First-principles data

| compound | case | functional | remark | Q_Bader of O (ground state) [e] | final-state Bader charge of O, including the core-hole charge [e] | change in adsorbate Bader electron population from the ground state to the core-hole state (overestimates electron transfer) |
|---|---|---|---|---|---|---|
| hydroxylated monoclinic HfO2(-111), with 2.3 terminal OH, 2.3 bridging OH and 2.3 H2O per nm² | O atom (bonded to Mo, and to Hf of the surface) of intact adsorbed MoO2Cl2, coverage 0.76 per nm² | r²SCAN on r²SCAN+rVV10 geometries | a bond of the surface opens | -0.99 | -0.67 | 0.32 |